Task: estimate the HSE06 ΔSCF on r2SCAN geometries result for a pair made of tin replacing hafnium and a vacant oxygen site (Sn_Hf–Va_O) in monoclinic HfO2 (charge +2, on the O site with 3 Hf at 2.04 to 2.14 Å, atom: Sn with 6 O at 2.02 to 2.15 Å, part of the defect) (remark: such values missed their lab check, which had only other elements).
Answer: Sn 3d BE shift referenced to the tin-on-hafnium defect with charge 0 0.65 eV

Q: What does a collision-limit estimate on CCSD(T)//PBE0-D3(BJ) give for the gas-phase reaction ScCl3(NH3) → ScCl3 + NH3 (remark: not checked against measurements)?
A: The log10 of the upper limit to the high-pressure-limit rate constant (s⁻¹) at 200 °C is -0.8, the log10 of the upper limit to the high-pressure-limit rate constant (s⁻¹) at 300 °C is 2.3 and the log10 of the upper limit to the high-pressure-limit rate constant (s⁻¹) at 400 °C is 4.5.

Q: What does optB88-vdW//r2SCAN+rVV10 give for the reaction O-H* + MoO2Cl2 → O-MoO2Cl* + HCl at a full inhibitor layer of butylphosphonic acid (bound by BuPO3H2 + OH* → PC4H10O3* + H2O; 3.4 per nm²) on amorphous SiO2 surface bearing 4.1 OH groups per nm² (1.45 nm² cell) (remark: not checked against measurements; one patch of a glass that a learned potential made; the separated products may be too high; the slab has a lower form)?
A: The ΔE_r for non-interacting reactants going to non-interacting products is 0.85 eV.

Q: What does RPBE + dilute-defect thermodynamics give for tetragonal TiAl3 (I4/mmm, no. 139) (0.2 at.% excess Al, D022 structure) (remark: the same calculation in r2SCAN missed its lab check on diffusion in compounds; a lower path may exist)?
A: The Q_2V,eff (∥ c, 300 °C), E_f,2V + E_m,2V is 4.56 eV.

Q: What does HSE06 give for a pair made of germanium replacing aluminum and hydrogen at an interstitial site (Ge_Al–H_i) in corundum (Al2O3) (in its lowest form at each charge) (remark: the supercell may bias an open shell's anisotropy; not checked against measurements)?
A: The shift of the defect formation energy on -1.5% hydrostatic volume change, q = -1, Fermi level pinned at the valence band maximum is 297 meV, the shift of the defect formation energy on +1.5% hydrostatic volume change, q = -1, Fermi level pinned at the valence band maximum is -293 meV, the formation energy at -2% (001) biaxial strain relative to the unstrained crystal, charge state -1, Fermi level at the valence band maximum is 716 meV, the formation energy at +2% (001) biaxial strain relative to the unstrained crystal, charge state -1, Fermi level at the valence band maximum is -912 meV, the ΔE_f (q = -1, E_F = E_VBM) at -1% strain under uniaxial stress along [100] is 121 meV and the ΔE_f (q = -1, E_F = E_VBM) at +1% strain under uniaxial stress along [100] is -164 meV.

Q: What does ωB97M-V//ωB97X-D3(BJ) give for the gas-phase dissociation MnCl(CO)3⁺ → MnCl(CO)2 + CO⁺ (remark: not checked against measurements; far from the other functionals)?
A: The E_diss at 0 K is 8.03 eV.

Task: estimate the transition-state theory on CCSD(T)//PBE0-D3(BJ) result for the gas-phase reaction Si(nPr)(OMe)3 + NH3 → Si(nPr)(NH2)(OMe)2 + MeOH (remark: not checked against measurements; the barrier from the reactants' complex may be much higher).
Answer: log10(k′/s⁻¹), with k′ the pseudo-first-order rate constant at 100 Pa co-reactant and 200 °C -12.9, log10(k′/s⁻¹), with k′ the pseudo-first-order rate constant at 100 Pa co-reactant and 300 °C -10.3 and log10(k′/s⁻¹), with k′ the pseudo-first-order rate constant at 100 Pa co-reactant and 400 °C -8.5

Task: estimate the r2SCAN+rVV10 result for antipolar orthorhombic (Pbca) ZrO2 with Ge on 6.25% of the cation sites (clamped to the polar phase's (111) plane at 0% biaxial strain, in its own lowest orientation, one quasi-random Zr30Ge2O64 cell) (remark: not checked against measurements).
Answer: shortest edge length of the pseudo-cubic unit cell 5.032 Å, intermediate pseudocubic lattice constant 5.084 Å and longest pseudocubic lattice parameter 5.248 Å

Q: What does HSE06 give for W-doped t-HfO2 (P42/nmc) with 12.5% of cation sites substituted and 6.25% of cation sites vacant for charge compensation (stress-free, one quasi-random Hf26W4O64 cell) (remark: not checked against measurements; the tetragonal cell is distorted, and is tetragonal only on average)?
A: The calculated energy band gap (counting any defect levels) is 4.12 eV.

Task: estimate the rev-vdW-DF2//r2SCAN+rVV10 result for the etch step HF(g) → F (on 1 Ti) + H (on 1 C) (HF breaking its H-F bond) on TiC(100) at zero adsorbate coverage (1.21 nm² cell) (remark: not checked against measurements).
Answer: adsorption energy E_ads prior to reaction, with negative values for exothermic adsorption -0.46 eV and ΔE_rxn (separated reactants → product) -1.10 eV

Q: What does scalar-relativistic r2SCAN give for an isolated pair of neutral He and Ti atoms (lowest electronic state found, the interaction energy over the bare nuclei's repulsion) (remark: not checked against measurements; r2SCAN's free Ti atom has a configuration that isn't the lowest in CCSD(T))?
A: The screening function at an interatomic distance of 1.6 Å is 0.00215, the screening function at an interatomic distance of 1.8 Å is 0.00104, the screening function at an interatomic distance of 2 Å is 0.000609, the screening function at an interatomic distance of 2.2 Å is 0.000437 and the screening function at an interatomic distance of 2.4 Å is 0.000343.

Q: What does PBE0-D3(BJ) on r2SCAN+rVV10 geometries give for the reaction Si-CH3 + HF → Si-F + CH4 of one molecule with one Si-CH3 bond in organosilicate glass (SiCOH) with one methyl group to each Si (modelled as Si22C22O33H66) (at one 1.84 Å bond picked as typical, with the attacked Si bonded to 3 O and 1 C, and the leaving C to 3 H and 1 Si at angles of 110°, 111° and 113° to the bond) (remark: the same calculation in r2SCAN+rVV10 missed its lab check on reaction energies; the glass is a bond-switching model)?
A: The reaction energy (relative to the gas-phase molecule and pristine glass, by-product in the gas phase, negative if exothermic) is -1.43 eV.

Q: What does optB86b-vdW give for a 5-layer stack of BN in Ab Ba Cb Bc Cb stacking (sites lettered from the bottom, anions in capitals) (remark: not checked against measurements)?
A: The out-of-plane distance between the interfacial atomic planes of layers 1 and 2 from the bottom is 3.274 Å, the out-of-plane distance between the interfacial atomic planes of layers 2 and 3 from the bottom is 3.247 Å, the out-of-plane distance between the interfacial atomic planes of layers 3 and 4 from the bottom is 3.259 Å and the out-of-plane distance between the interfacial atomic planes of layers 4 and 5 from the bottom is 3.270 Å.

Task: estimate the LAK on r2SCAN geometries result for a Zn atom (neighbours O at 2.01, 2.01, 2.05 and 2.12 Å; nearest metal Ga at 2.68 Å; 2.0 Å from the defect) at an O vacancy (charge +1; the missing O was bonded to 2 Ga and 1 Zn; nearest metals Ga at 1.8 Å, Zn at 2.0 Å, Ga at 2.6 Å, Ga at 3.0 Å and Zn at 3.5 Å) in a-InGaZnO4 cooled at a rate of 3 × 10¹² K/s (remark: a learned potential made the glass; this form is never the stable one in HSE06).
Answer: integrated s spin density within the atom's PAW sphere 0.007 electrons, spin-up minus spin-down p occupancy of the atom's PAW sphere 0.011 electrons and d component of the site-projected spin magnetisation (PAW sphere) 0.007 electrons

Task: estimate the r2SCAN result for a substitutional H on an O site in amorphous indium gallium oxide (In/Ga = 1/1) (charge +1, with H bonded to Ga at 1.56 Å, In at 2.05 Å, and 2.37 Å from the nearest O) (remark: a learned potential made the glass; this method's wavenumbers just missed their lab check).
Answer: highest harmonic vibrational frequency of H 1991 cm⁻¹ and q_Bader(H) -0.44 e

Q: What does rev-vdW-DF2 give for the decomposition of adsorbed SiCl2OC(CH3)(CHC(CH3)(O)) to adsorbed acetylacetonate and adsorbed SiCl2 on the silicon-terminated (011) surface of PtSi (indexed with b < a < c) (acac: acetylacetonate) (remark: the barrier may be far too high, as the path may not begin at the reactant's lowest pose)?
A: The oxygen-silicon distance in the activated complex (bond being broken) is 2.63 Å, the modulus of the imaginary harmonic frequency of the transition structure on a rigid slab is 38 cm⁻¹, the Bader charge on the adsorbate in the transition state (net) is -0.84 e and the ZPE correction to the forward barrier is -0.07 eV.

Q: What does r2SCAN on HSE06 geometries give for carbon at an interstitial site (C_i) in monoclinic ZrO2 (P2_1/c, no. 14) (charge -1, spin 1/2, about C1 symmetry, nucleus: O with 1 C at 1.40 Å and 3 Zr at 2.12 to 2.34 Å, 1.4 Å from the atom with the most spin) (remark: this charge is never the stable one; in a test radical the isotropic part was over 25% off the all-electron value)?
A: The isotropic ¹⁷O HFCC is -27.0 MHz and the axial component of the ¹⁷O hyperfine tensor, (A∥ − A_iso)/2 is -22.8 MHz.

Task: estimate the r2SCAN ΔSCF on r2SCAN+rVV10 geometries result for a Si atom (in C3H10NSi; bonded to N and 3 C) of reacted SiMe3(NHSiMe3) (split into C3H9Si (on Si) and C3H10NSi (on Si)) on unpassivated silicon (100) in the p(2×2) tilted-dimer structure (coverage 0.85 per nm²) (remark: not checked against measurements; other products may be lower).
Answer: core-level Si 2p3/2 binding-energy shift (relative to Si bonded to N and 3 C in gaseous SiMe3(NHSiMe3)) -0.49 eV, initial-state part of the Si 2p3/2 shift (relative to Si bonded to N and 3 C in gaseous SiMe3(NHSiMe3)) 0.89 eV and final-state (screening) part of the Si 2p3/2 shift (relative to Si bonded to N and 3 C in gaseous SiMe3(NHSiMe3)) -1.38 eV

Task: estimate the LDA result for monoclinic Hf0.5Zr0.5O2, space group P21/c, doped with yttrium (6.25% of cation sites) and containing 1.56% compensating oxygen vacancies (clamped to the polar phase's (001) plane at +3% biaxial strain, in its own lowest orientation, one quasi-random Hf15Zr15Y2O63 cell) (remark: not checked against measurements).
Answer: relative energy with respect to the ferroelectric Pca2_1 film -100.4 meV per formula unit

Q: What does rev-vdW-DF2 with HSE06 band edges give for cobalt replacing germanium (Co_Ge) in tetragonal GeSi3 (P-4m2, no. 115) (an ordered alloy, with the pure elements as reservoirs) (remark: not checked against measurements)?
A: The E_form (E_F at midgap) is 1.39 eV and the ground-state defect charge for E_F − E_V = E_g/2 is 0.00 e.

Q: What does r2SCAN give for an O atom (neighbours In at 2.08 Å (which has 5 O), In at 2.10 Å (6 O), In at 2.24 Å (6 O); 2.49 Å from the defect) at an O vacancy (charge 0; the missing O was bonded to 4 In; nearest metals In at 1.9 Å, In at 2.1 Å, In at 2.2 Å, In at 2.6 Å and In at 3.6 Å) in amorphous In-Ga oxide (In:Ga = 2:1) (remark: such values missed their lab check; a learned potential made the glass; it may ionize in a larger cell)?
A: The ¹⁷O NMR quadrupolar coupling parameter C_Q is 5.33 MHz and the EFG asymmetry parameter η is 0.31.

Q: What does r2SCAN give for Ni at the Σ3 symmetric tilt boundary with (112) boundary plane and [1-10] tilt axis in fcc Cu (substituting on the most open Cu site, one solute atom per 0.63 nm²) (remark: this method missed its lab check)?
A: The segregation energy relative to a substitutional site in bulk Cu (negative = favorable segregation) is 0.09 eV.

Task: estimate the r2SCAN ΔSCF on r2SCAN+rVV10 geometries result for a C atom (bonded to 3 H and Al; one of 2 alike) of intact adsorbed AlMe2Cl on (0001) face of beta-Si3N4 bearing 6.0 NH2 and 6.0 NH species per square nanometre (coverage 0.67 per nm²) (remark: its lab check passed, but had no case like this).
Answer: C 1s BE (vs. E_vac of the adsorbate-free surface, one-point calibration to experiment) 287.18 eV

Q: What does ωB97M(2)//PBE0-D3(BJ) give for the gas-phase reaction Sr(tfac)2 → Sr(tfac) + tfac (tfac: trifluoroacetylacetonato) (remark: not checked against measurements)?
A: The bond dissociation enthalpy at 298 K is 504.4 kJ/mol.

Q: What does PBEsol Born charges give for the cell's unreacted Ge-H bonds (1, held in place) around the step O-H* + HfCl4 → O-HfCl3* + HCl on (OH + H)/Ge(100)-(2×1) with one pair on every dimer and all pairs oriented alike along the row (1.3 nm² cell) (remark: not checked against measurements; rough, from few k-points)?
A: The total IR absorption intensity of these bonds' stretches in the step's initial state (E-field along the surface normal) is 19 km/mol.

Task: estimate the scalar-relativistic MP2 result for an isolated pair of neutral Rb and Pt atoms (lowest electronic state found, relative to the separate atoms) (remark: not checked against measurements).
Answer: interatomic potential at 0.5 Å 3377.1 eV, interatomic potential at 0.6 Å 1796.2 eV, interatomic potential at 0.7 Å 1037.3 eV, interatomic potential at 0.8 Å 625.9 eV, interatomic potential at 0.9 Å 382.1 eV and interatomic potential at 1 Å 234.9 eV

Task: estimate the PBEsol result for off-center O on Si's site in CoSi2 (Fm-3m) (remark: not checked against measurements).
Answer: relative formation energy of O (most stable site = 0) under extreme Co-rich conditions, at which a native defect forms at no energy cost 1.65 eV, relative formation energy of O (most stable site = 0) under extreme Si-rich conditions, at which a native defect forms at no energy cost 2.83 eV and formation energy relative to the most stable O site, at the midpoint of the chemical potential range 2.19 eV

Task: estimate the LAK on r2SCAN geometries result for an O atom (bonded to 3 Ga at 1.86 to 1.93 Å) in amorphous gallium-zinc oxide (1:1 Ga:Zn) (defect-free, quenched sample 2) (remark: such values missed their lab check; a learned potential made the glass).
Answer: ¹⁷O NMR quadrupolar coupling parameter C_Q 5.03 MHz

Q: What does r2SCAN give for Zr vacancy in Al3Zr (Pm-3m)?
A: The relaxation volume in a 216-site supercell is -7.3 Å³ and the shortest vacancy–Al distance is 2.81 Å.

Task: estimate the r2SCAN+rVV10 result for pyridine adsorbed on bare Ti(0001) (coverage 0.84 per nm², intact) (remark: this method missed its lab check; the slab's magnetism is unchecked; the slab's magnetism is probably much exaggerated).
Answer: E_ad (negative values indicate attraction to the surface) -5.21 eV

Q: What does ωB97X-D3(BJ) give for gaseous MoF3Cl3⁺ (doublet, cation of: trichlorotrifluoromolybdenum)?
A: The Hirshfeld partial charge on molybdenum is 1.00 e, the minimum Hirshfeld charge on a single F atom is -0.13 e, the maximum Hirshfeld partial charge among the F atoms is -0.11 e, the minimum Hirshfeld charge on a single Cl atom is 0.10 e, the maximum Hirshfeld partial charge among the Cl atoms is 0.13 e and the Hirshfeld spin density on Mo is 0.00.

Task: estimate the HSE06 on r2SCAN geometries result for a Ga atom (bonded to 4 O at 1.81 to 1.95 Å) in amorphous phase of In-Ga-Zn-O with 1:3:6 cation stoichiometry (defect-free, quenched sample 4) (remark: such values missed their lab check; a learned potential made the glass).
Answer: C_Q(⁷¹Ga) 25.9 MHz